First-principles data

reaction H2* + F* → HF* + H* on Mo(110) precovered with 8.0 O per nm², A = 1.12 nm² / rev-vdW-DF2 / d$_{TS}$(H–H) of the breaking bond 1.05 angstrom / d(H–F) at the transition state for the incipient bond 1.20 angstrom / magnitude of the imaginary frequency at the transition state in the rigid-slab approximation 792 1/cm / q$_{ads}$(TS), net Bader charge -0.62 e / ΔE$_{ZPE}$‡ for the forward reaction -0.01 eV
reaction H2* + I* → HI* + H* on Si-terminated TiSi(210) (axes b < c < a) / rev-vdW-DF2 / d$_{TS}$(H–H) of the breaking bond 1.43 angstrom / d(H–I) at the transition state for the incipient bond 1.73 angstrom / magnitude of the imaginary frequency at the transition state in the rigid-slab approximation 187 1/cm / q$_{ads}$(TS), net Bader charge -0.53 e / ΔE$_{ZPE}$‡ for the forward reaction -0.15 eV
the reaction H2* + Cl* → HCl* + H* on Al/Ni-terminated NiAl(110) / rev-vdW-DF2 (remark: DFT didn't follow the whole path) / d$_{TS}$(H–H) of the breaking bond 1.41 angstrom / d(H–Cl) at the transition state for the incipient bond 1.43 angstrom / magnitude of the imaginary frequency at the transition state in the rigid-slab approximation 280 1/cm / q$_{ads}$(TS), net Bader charge -0.50 e / ΔE$_{ZPE}$‡ for the forward reaction -0.04 eV
the reaction H2* → 2 H* on Al-terminated θ-CuAl2(001) precovered with 15.7 Al per nm², 1.46 nm² cell / rev-vdW-DF2 (remark: the surface itself rearranges) / d$_{TS}$(H–H) of the breaking bond 1.16 angstrom / magnitude of the imaginary frequency at the transition state in the rigid-slab approximation 1193 1/cm / q$_{ads}$(TS), net Bader charge -0.85 e / ΔE$_{ZPE}$‡ for the forward reaction -0.06 eV
reaction H2* + F* → HF* + H* on Si/Ti-terminated C54-TiSi2(131) (axes a < b < c) / rev-vdW-DF2 / d$_{TS}$(H–H) of the breaking bond 1.53 angstrom / d(H–F) at the transition state for the incipient bond 1.02 angstrom / magnitude of the imaginary frequency at the transition state in the rigid-slab approximation 396 1/cm / q$_{ads}$(TS), net Bader charge -0.64 e / ΔE$_{ZPE}$‡ for the forward reaction -0.03 eV
the reaction H2* → 2 H* on Mo/N-terminated β-Mo2N(001) / rev-vdW-DF2 / d$_{TS}$(H–H) of the breaking bond 1.35 angstrom / magnitude of the imaginary frequency at the transition state in the rigid-slab approximation 765 1/cm / q$_{ads}$(TS), net Bader charge -0.44 e / ΔE$_{ZPE}$‡ for the forward reaction -0.11 eV
the reaction H2* + O* → OH* + H* on Al-terminated RuAl(100) / rev-vdW-DF2 / d$_{TS}$(H–H) of the breaking bond 0.90 angstrom / d(H–O) at the transition state for the incipient bond 1.47 angstrom / magnitude of the imaginary frequency at the transition state in the rigid-slab approximation 621 1/cm / q$_{ads}$(TS), net Bader charge -1.69 e / ΔE$_{ZPE}$‡ for the forward reaction 0.06 eV